1. amorphous SiO2 with 4.1 OH/nm², reaction O-SiMe2(NMe2)* + H2O → O-SiMe2(OH)* + HNMe2 (co-reactant's ligand exchange; following O-H* + SiMe2(NMe2)2 → O-SiMe2(NMe2)* + HNMe2; the grafted Si is bonded to one O of the surface), 1.45 nm² cell: r2SCAN+rVV10 (remark: this method missed its lab check on barriers; a higher saddle may lie on the way; one patch of a glass that a learned potential made; the saddle covers only a later part of the step) activation barrier from the adsorbed state 0.66 eV, transition-state energy relative to the separated reactants 0.08 eV, reverse reaction barrier relative to the adsorbed product state 0.87 eV, overall energy barrier including desorption (largest rise from any state to a later one) 0.66 eV